Simulation summary

r2SCAN gives NbRu5Si4 in P4/mmm (remark: without LO-TO splitting) a highest optical phonon frequency at Γ of 460 cm^-1.